DFT results

With r2SCAN, we obtain for the C interstitial near the SiO2/4H-SiC(1-100) interface (1.2 Å into amorphous SiO2 from interface 2, bonded to 1 C + 3 Si at charge +2 and to 4 Si at charge -2) (remark: one site in one model; includes a wider rearrangement of the stack; the defect moves or rebonds away from this site; not converged with the cell's size; the same calculation in HSE06 missed its lab check) an ε(+1/0) − E_VBM, 4H-SiC of 0.87 eV and an ε(0/-1) − E_VBM, 4H-SiC of 1.31 eV.